Computed values

Q: What does r2SCAN give for Mn4AsTe3 [P-43m, No. 215]?
A: The formation energy is -0.43 eV per atom.